{"formula": "low-density a-InGaZnO4 (ρ = 5.24 g/cm³)", "case": "Ga atom (bonded to 5 O; 3.62 Å from the defect) at an O vacancy holding one H (charge -1; as H on metal; the missing O was bonded to 1 Ga and 2 Zn; nearest metals Zn at 1.6 Å, Ga at 1.7 Å, Zn at 2.1 Å, Zn at 2.8 Å and Zn at 3.7 Å)", "xc": "r²SCAN", "remark": "not checked against measurements; a learned potential made the glass; it may ionize in a larger cell; metals trap two of the electrons, and in HSE06 such forms are almost never as stable as charge +1; without the cell's charged background, about 0.2 eV higher per unit of positive charge; with the core hole its sign may differ", "initial-state Ga 1s binding-energy shift (relative to its element's mean in the defect-free film) [eV]": -0.56, "initial-state Ga 1s binding-energy shift (relative to the same atom without the defect) [eV]": -0.23}